Calculated properties

GeSi<sub>2</sub>O<sub>6</sub> (Pnma, #62), (1 0 0) face, against: GaAs; band alignment (HSE06, as a correction to r2SCAN+rVV10); HSE06 conduction band offset relative to GaAs for the most stable surface 0.10 eV; HSE06 hole injection barrier from GaAs at the lowest-energy surface 4.45 eV; lower of the HSE06 electron and hole injection barriers from GaAs 0.10 eV
Ge<sub>2</sub>SiO<sub>6</sub> (C2/m, #12), (1 0 0) face, against: GaAs; band alignment (HSE06, as a correction to r2SCAN+rVV10); HSE06 conduction band offset relative to GaAs for the most stable surface -0.52 eV; HSE06 hole injection barrier from GaAs at the lowest-energy surface 4.45 eV; lower of the HSE06 electron and hole injection barriers from GaAs -0.52 eV